Within LDA on r²SCAN+rVV10 geometries, an MFM capacitor at V = 0 (film: Pca21 ZrO2 (001), both electrodes: Mo (110)) (8 cation planes thick, bcc Mo strained to fit the film, abrupt single-domain model, polarization counted from cubic fluorite, with 1/2 O removed and 1/2 N added for each outermost cation at its top interface, polarized toward the top interface) (remark: not checked against measurements) is found to have a change in electron barrier height at the top interface relative to the stoichiometric interface of -0.64 eV.

Within PBEsol on r²SCAN+rVV10 geometries, an MFM capacitor at V = 0 (film: Pca21 ZrO2 (001), both electrodes: W (110)) (8 cation planes thick, bcc W strained to fit the film, abrupt single-domain model, polarization counted from cubic fluorite, with 1/2 O removed for each outermost cation at its top interface, polarized toward the top interface) (remark: not checked against measurements) is found to have a change in electron barrier height at the top interface relative to the stoichiometric interface of -0.53 eV.